Simulation summary

| compound | symmetry | system | method | result |
|---|---|---|---|---|
| InNbO4 | P2/c | - | PBEsol | calculated smallest direct gap 3.394 eV |
| selenium disulphide (SeS2) | P-3m1, no. 164 | - | HSE06+D3(BJ) | calculated smallest direct gap 1.441 eV |
| C9H11ClN2O | P-1, no. 2 | - | HISS | calculated smallest direct gap 4.135 eV |
| Pb4Cu4TeSSe4 | P-1, no. 2 | - | HSE06 | calculated smallest direct gap 0.776 eV |
| VS2H | R3m, no. 160 | - | HSE06+D3 | calculated smallest direct gap 2.974 eV; hole conductivity effective mass (directional harmonic mean) 1.394 m_e |
| Hg2Be2SeTe3 | P3m1, no. 156 | under biaxial strain of +2.4% in the (10-10) plane, other dimensions fixed | HSEsol | calculated smallest direct gap 0.175 eV |
| Au4In4TeSe7 | Pm, no. 6 | - | revPBE0 | calculated smallest direct gap 3.106 eV |
| C16H2Br2F10N4 | P-1 | - | LDA | calculated smallest direct gap 2.015 eV |